{"formula": "an extra C atom in amorphous Ru80P20", "case": "in one cell, at the highest saddle of the easiest endless path, with nearby atoms Ru 1.90, Ru 1.91, Ru 1.95, Ru 2.37 Å away", "xc": "r2SCAN", "remark": "a learned potential made the glass", "imaginary vibrational frequency of C in the fixed host (lowest of three modes) [cm⁻¹]": 220, "vibrational frequency of C in the fixed host (middle of three modes) [cm⁻¹]": 534, "vibrational frequency of C in the fixed host (highest of three modes) [cm⁻¹]": 864}